In₈Te₂Se₃S₃, neutral tellurium vacancy (site 2 of 2) in a sheet, 32-atom cell | HISS (remark: doubtful) | electron affinity: 4.7 eV
MoSeTe (#186), nanosheet, 4 layers | DFT-LDA (remark: doubtful) | electron affinity: 3.8 eV
PbCdSnS₃(112̄0) (#156), 6.0 Å film | r2SCAN meta-GGA | electron affinity: 4.2 eV
Sc2InN3 (C2/c), (010) surface, 14.4 Å film | r2SCAN+rVV10 | electron affinity: 3.6 eV
Mo2SSeTe2 (Cm), sheet, 3 layers | rVV10 (remark: doubtful) | electron affinity: 4.5 eV
MgAg2TiSe4 (I-4), (100) surface, 14.8 Å film | GGA-PBEsol | electron affinity: 5.2 eV
SbAsTe₃ (#12), nanosheet, 1 layer | DFT-LDA | electron affinity: 4.3 eV
Al₅P₂AsSb₂(112̄0) (#160), 8.2 Å film | GGA-PBEsol | electron affinity: 4.4 eV
Ga₄AlP₅(112̄0) (#160), 5.8 Å film | HSEsol | electron affinity: 4.9 eV
MgCuAs, (112̄0)-oriented film, about 8 Å thick (on the ordered crystal's own axes), with Cd for the outermost Mg | r2SCAN meta-GGA | electron affinity: 4.3 eV
P₄N₆O(010) (#58), 10.3 Å film | HISS | electron affinity: 3.6 eV
Ra₂AsI(112̄0) (#166), 9.8 Å film | HSE06 hybrid DFT | electron affinity: 2.0 eV
InGaAl₃P₅(112̄0) (#160), 7.8 Å film | HSE03 | electron affinity: 4.0 eV
Ga₄AlP₃As₂(112̄0) (#160), 5.9 Å film | TM | electron affinity: 5.0 eV
BaMgS₂, (001)-oriented film, about 9 Å thick (on the ordered crystal's own axes) | HISS | electron affinity: 1.8 eV
K2NaScF6 (I4/m), (100) surface, 8.9 Å film | GGA-PBEsol | electron affinity: 1.8 eV